At the SOGGA level, the (100) surface of U2Pd2In (P4/mbm) (3.7 Å film) shows an E_vac − E_F of 3.58 eV.
At the DFT-HSE06 level, the (110) facet of Y₃RhPd₂InSn₂ (Amm2) (3.6 Å film) shows an E_vac − E_F of 3.29 eV.
At the HISS level, the (11-20) surface of CaYPt4Sn2 (P-6m2) (4.5 Å film) shows an E_vac − E_F of 3.82 eV.
According to EV93, the (010) facet of Cu₅Sb (C2/m) (7.5 Å film) has an E_vac − E_F of 3.82 eV.
According to DFT-r2SCAN, the (100) surface of Pt5Sn (C2/m) (8.3 Å film) has an E_vac − E_F of 5.08 eV.
At the DFT-r2SCAN level, the (100) facet of MgAuCu₂ (I4/mmm) (7.7 Å film) shows an E_vac − E_F of 4.05 eV.
At the HSE06+D3(BJ) level, a sheet of NbMoS₄ (Pmmn) (2 layers) shows an E_vac − E_F of 6.29 eV.
At the optB88-vdW level, the (110) surface of Mg2Zn3Al2 (C2/m) (11.1 Å film) shows an E_vac − E_F of 3.92 eV.
At the EV93 level, a (110) film of Mn₂Fe₃Co₂ (about 11 Å thick (on the ordered crystal's own axes), with Pt for the outermost Co) (remark: doubtful) shows an E_vac − E_F of 4.22 eV.
According to DFT-r2SCAN, the (110) facet of Y₅Pd₄Ga (P4/mmm) (7.4 Å film) has an E_vac − E_F of 3.37 eV.
At the vdW-DF2 level, a neutral Sn vacancy in a sheet of Cu₂SnCl₆ (36-atom cell) shows an E_vac − E_F of 6.63 eV.
At the DFT-r2SCAN level, the (110) facet of MgNb₂Ir₃ (P4/mmm) (6.2 Å film) shows an E_vac − E_F of 4.39 eV.
According to DFT-HSE06, the (110) surface of Ni4Zn (I4/m) (11.7 Å film) (remark: doubtful: the cells may be in different spin or electronic states, so their differences needn't come from the stated change) has an E_vac − E_F of 4.15 eV.
According to r2SCAN+SOC, the (112̄0) facet of PdSn (P6₃/mmc) (4.1 Å film) has an E_vac − E_F of 4.69 eV.
At the DFT-PBEsol level, Cd replacing Ga in a sheet of GaSF (1 in 12) (remark: doubtful) shows an E_vac − E_F of 8.22 eV.
According to GAM, the (101) surface of Hf4FeSi (P4/mcc) (6.1 Å film) has an E_vac − E_F of 3.61 eV.
According to DFT-PBEsol, the (110) surface of VW2Cr3 (P4/mmm) (8.4 Å film) has an E_vac − E_F of 4.88 eV.
According to HSE12s, the (100) facet of Au₈In (C2/m) (4.3 Å film) (remark: doubtful) has an E_vac − E_F of 4.92 eV.
At the DFT-HSE06 level, the (0001) surface of MnNi3 (R-3m) (10.1 Å film) (remark: doubtful) shows an E_vac − E_F of 4.02 eV.
At the DFT-r2SCAN level, a (010) film of ScAu5 (about 8 Å thick, with Pt for the outermost Au) shows an E_vac − E_F of 4.92 eV.
According to DFT-PBEsol, a sheet of Hf₂Se₃Te (Pm) (2 layers) (remark: doubtful) has an E_vac − E_F of 4.97 eV.
According to DFT-HSE06, the (112̄0) facet of RuIrNi₂Al₄ (R3̄m) (10.4 Å film) has an E_vac − E_F of 4.97 eV.
According to vdW-DF3-opt2, the (100) facet of Ir₃Zn (I4/mmm) (9.6 Å film) has an E_vac − E_F of 5.55 eV.
According to DFT-HSE06, the (110) facet of CoNiCu₃Al₅ (P4mm) (8.2 Å film) (remark: doubtful) has an E_vac − E_F of 4.71 eV.
According to BEEF-vdW, the (101̄0) facet of Y₂Pt₃Cu (P6₃/mmc) (4.7 Å film) has an E_vac − E_F of 3.76 eV.
At the TASK level, a (110) film of Ta₃W (about 9 Å thick) shows an E_vac − E_F of 4.61 eV.
At the HSE06+D3(BJ) level, a sheet of Hf3S4Te2 (C2/m) (2 layers) shows an E_vac − E_F of 5.01 eV.
At the DFT (LDA) level, a sheet of TiS₂ (P6₃mc) (3 layers) (remark: doubtful) shows an E_vac − E_F of 5.99 eV.
According to DFT-HSE06, a (110) film of TiNb (about 10 Å thick, with Ga for the outermost Nb) has an E_vac − E_F of 4.15 eV.
According to DFT-r2SCAN, the (100) surface of MgSc2Pt2 (P4/mbm) (14.9 Å film) has an E_vac − E_F of 3.51 eV.
At the mBEEF level, the (110) facet of TiNb₂Mo (F4̄3m) (6.8 Å film) shows an E_vac − E_F of 4.54 eV.
According to r2SCAN+rVV10, the (101) surface of Ti3FeIr2 (P4/mmm) (5.6 Å film) has an E_vac − E_F of 3.86 eV.